Calculated properties

tetragonal RaRhAl4 in P4/nbm, tetragonal
functional: DFT (r2SCAN)
volumetric mass density: 4.92 g/cm3
signed distance to the hull of all other phases (positive above): 244 meV atom⁻¹
cohesive energy of the solid: 3.85 eV atom⁻¹
total density of states (TDOS) at EF: 0.45 per eV per atom

trigonal Sr2Mg12Mn4Rh9Pd8 in P-3m1, trigonal
functional: r²SCAN+rVV10
volumetric mass density: 7.00 g/cm3
signed distance to the hull of all other phases (positive above): 36 meV atom⁻¹
cohesive energy of the solid: 4.17 eV atom⁻¹
total density of states (TDOS) at EF: 0.27 per eV per atom

orthorhombic Hf3TaC4 in Cmmm, orthorhombic
functional: DFT (r2SCAN)
volumetric mass density: 13.13 g/cm3
signed distance to the hull of all other phases (positive above): -1 meV atom⁻¹
cohesive energy of the solid: 8.21 eV atom⁻¹
total density of states (TDOS) at EF: 0.17 per eV per atom

La3ThW6O24 in P1, no spin
functional: hybrid DFT (HSE06)
volumetric mass density: 6.90 g/cm3

rhombohedral SrNi2V2O8 in R-3, rhombohedral
functional: r²SCAN+U
volumetric mass density: 4.66 g/cm3
signed distance to the hull of all other phases (positive above): 27 meV atom⁻¹

triclinic AgMg8Cd7Te16 in P1, triclinic
functional: DFT (r2SCAN)
volumetric mass density: 4.74 g/cm3
signed distance to the hull of all other phases (positive above): 27 meV atom⁻¹
cohesive energy of the solid: 2.64 eV atom⁻¹
total density of states (TDOS) at EF: 0.30 per eV per atom

hexagonal Er2RhSi3 in P6_3/mmc, hexagonal
functional: DFT (r2SCAN)
volumetric mass density: 7.82 g/cm3
signed distance to the hull of all other phases (positive above): -35 meV atom⁻¹
total density of states (TDOS) at EF: 0.25 per eV per atom

monoclinic Li8Cd4InSn2SbTe16 in Pm, monoclinic, no spin
functional: r²SCAN+rVV10
volumetric mass density: 4.92 g/cm3
cohesive energy of the solid: 2.80 eV atom⁻¹

tetragonal BaHfN2 in P4/nmm, tetragonal
functional: r²SCAN+rVV10
volumetric mass density: 8.05 g/cm3
signed distance to the hull of all other phases (positive above): -111 meV atom⁻¹
cohesive energy of the solid: 6.27 eV atom⁻¹

orthorhombic TlAuS2 in Pmna, orthorhombic
functional: DFT (r2SCAN)
volumetric mass density: 7.60 g/cm3
signed distance to the hull of all other phases (positive above): 10 meV atom⁻¹
cohesive energy of the solid: 3.11 eV atom⁻¹

monoclinic Nb11WB12O in Pm, monoclinic, no spin
functional: DFT (r2SCAN)
volumetric mass density: 7.97 g/cm3
cohesive energy of the solid: 6.99 eV atom⁻¹
total density of states (TDOS) at EF: 0.315 per eV per atom

triclinic Ge4V4Re2O25 in P-1, triclinic
functional: r²SCAN+rVV10
volumetric mass density: 3.95 g/cm3
signed distance to the hull of all other phases (positive above): 87 meV atom⁻¹
cohesive energy of the solid: 5.51 eV atom⁻¹

tetragonal LiScIr4Si4 in P4/mmm, tetragonal
functional: DFT-PBEsol
volumetric mass density: 9.96 g/cm3
signed distance to the hull of all other phases (positive above): 51 meV atom⁻¹
total density of states (TDOS) at EF: 0.35 per eV per atom

monoclinic tungstia in P2_1/c, monoclinic
functional: r²SCAN+U
volumetric mass density: 7.21 g/cm3
signed distance to the hull of all other phases (positive above): -57 meV atom⁻¹
measured: density 7.2 g/cm³ (monoclinic)

rhombohedral Cu4Hf3O8 in R-3m, rhombohedral
functional: DFT (r2SCAN)
volumetric mass density: 7.30 g/cm3
cohesive energy of the solid: 6.12 eV atom⁻¹

tetragonal Mg12Hg3SnTe16 in P-4m2, tetragonal, no spin
functional: HSEsol
volumetric mass density: 4.68 g/cm3

Rb4MgMoN4 in I222
functional: DFT (r2SCAN)
volumetric mass density: 4.12 g/cm3
signed distance to the hull of all other phases (positive above): 76 meV atom⁻¹
cohesive energy of the solid: 3.38 eV atom⁻¹

monoclinic Mo3Co2Si3 in Pm, monoclinic
functional: DFT (r2SCAN)
volumetric mass density: 8.16 g/cm3
signed distance to the hull of all other phases (positive above): 85 meV atom⁻¹
cohesive energy of the solid: 5.39 eV atom⁻¹
total density of states (TDOS) at EF: 0.52 per eV per atom

cubic W26Cu in Im-3m, cubic, no spin
functional: DFT (r2SCAN)
volumetric mass density: 18.84 g/cm3
cohesive energy of the solid: 7.75 eV atom⁻¹
total density of states (TDOS) at EF: 0.474 per eV per atom

orthorhombic NbPd3Te in Amm2, orthorhombic
functional: DFT (r2SCAN)
volumetric mass density: 9.22 g/cm3
signed distance to the hull of all other phases (positive above): 66 meV atom⁻¹
cohesive energy of the solid: 4.59 eV atom⁻¹
total density of states (TDOS) at EF: 0.56 per eV per atom

cubic NiAsP in P2_13, cubic
functional: OFR2
volumetric mass density: 6.30 g/cm3
total density of states (TDOS) at EF: 0.16 per eV per atom

Li2PbHgTe4 in I-42m
functional: r²SCAN+rVV10
volumetric mass density: 5.87 g/cm3
signed distance to the hull of all other phases (positive above): 127 meV atom⁻¹
cohesive energy of the solid: 2.62 eV atom⁻¹

monoclinic Mg2SnSe4 in P2/m, monoclinic
functional: r²SCAN+rVV10
volumetric mass density: 4.95 g/cm3
signed distance to the hull of all other phases (positive above): 23 meV atom⁻¹
cohesive energy of the solid: 3.55 eV atom⁻¹

zinc orthosilicate-IV
functional: DFT (r2SCAN)
volumetric mass density: 4.59 g/cm3
signed distance to the hull of all other phases (positive above): 45 meV atom⁻¹
cohesive energy of the solid: 4.93 eV atom⁻¹
measured: Zn2SiO4 (willemite, R-3): density 4 g/cm³

trigonal Lu2Hf2N in P-3m1, trigonal
functional: DFT (r2SCAN)
volumetric mass density: 11.84 g/cm3
signed distance to the hull of all other phases (positive above): 135 meV atom⁻¹
cohesive energy of the solid: 5.94 eV atom⁻¹
total density of states (TDOS) at EF: 0.63 per eV per atom

orthorhombic MnFeCo6 in Amm2, orthorhombic
functional: DFT (r2SCAN)
volumetric mass density: 8.49 g/cm3
signed distance to the hull of all other phases (positive above): 10 meV atom⁻¹
cohesive energy of the solid: 4.64 eV atom⁻¹
total density of states (TDOS) at EF: 0.70 per eV per atom

CoNi7Si8 in P-1
functional: DFT (r2SCAN)
volumetric mass density: 6.08 g/cm3
signed distance to the hull of all other phases (positive above): 2 meV atom⁻¹
cohesive energy of the solid: 5.14 eV atom⁻¹
total density of states (TDOS) at EF: 0.24 per eV per atom

orthorhombic Fr2AgVSe4 in Fddd, orthorhombic
functional: r²SCAN+rVV10
volumetric mass density: 5.55 g/cm3
signed distance to the hull of all other phases (positive above): -33 meV atom⁻¹

cubic ordered Mg0.75Cd0.25S in Pm-3m, cubic
functional: DFT (r2SCAN)
volumetric mass density: 3.53 g/cm3
cohesive energy of the solid: 3.67 eV atom⁻¹

tetragonal Ta2W6CoAl in P4/mmm, tetragonal
functional: DFT (r2SCAN)
volumetric mass density: 16.39 g/cm3
signed distance to the hull of all other phases (positive above): 222 meV atom⁻¹
cohesive energy of the solid: 7.17 eV atom⁻¹
total density of states (TDOS) at EF: 0.87 per eV per atom

monoclinic Ta11Pd20Hg8 in Cm, monoclinic
functional: r²SCAN+rVV10
volumetric mass density: 14.05 g/cm3
signed distance to the hull of all other phases (positive above): 25 meV atom⁻¹
cohesive energy of the solid: 5.12 eV atom⁻¹
total density of states (TDOS) at EF: 0.53 per eV per atom

Cs8Zn11GeS16 in P1
functional: DFT (r2SCAN)
volumetric mass density: 4.16 g/cm3
signed distance to the hull of all other phases (positive above): 35 meV atom⁻¹
cohesive energy of the solid: 3.14 eV atom⁻¹